| Formula | Symmetry | Case | Theory | Calculated min. direct gap [eV] |
|---|---|---|---|---|
| Rb2NaLaF6 | I4/m | (100) surface, 9.5 Å film | HISS | 7.406 |